First-principles data

CaCo3O5 (Cmcm)
functional: r²SCAN+U
net moment: 0.0 μB/atom

Fe2RhAl2 (I4/mmm)
functional: r2SCAN meta-GGA
remark: the magnetic order is undecided
net moment: 0.9 μB/atom

RhHg (Pm-3m)
functional: r2SCAN meta-GGA
net moment: 0.0 μB/atom

Ce2W9O27 (R-3)
functional: r2SCAN meta-GGA
remark: the magnetic order is undecided
net moment: 0.0 μB/atom